According to r²SCAN with HSE06 band edges, Li on Mg's site in MgZn4S5 (P3m1) (site 1a at 0 0 0, in the growth that favours it most) (remark: further charges may be stable) has an energy of formation for net charge +1 with the electron chemical potential at the VBM of 1.54 eV, an energy of formation for net charge 0 with the electron chemical potential at the VBM of 1.03 eV and an energy of formation for net charge -1 with the electron chemical potential at the VBM of 1.50 eV.
According to r²SCAN with HSE06 band edges, Hg on S's site in Mg3HgS4 (Pmn21) (site 2a at 0 0.84 0.11, in the growth that favours it most) (remark: further charges may be stable) has an energy of formation for net charge -4 with the electron chemical potential at the VBM of 16.36 eV.